First-principles data

When ordered Mg$_{0.75}$Cd$_{0.25}$Se (#215) is calculated with r²SCAN+rVV10, the energy of formation is -1.27 eV/atom.

We ran r2SCAN meta-GGA on TaSc$_{2}$LiC$_{2}$ (#194) and found that its energy of formation is -0.59 eV/atom.